Computed values

When a neutral yttrium-on-magnesium antisite in Mg1 Pd4 Y3 in P4/mmm (32 atoms per supercell) is calculated with HSE06, the density of states within about 0.4 eV of the Fermi level is 0.440 states/eV per atom.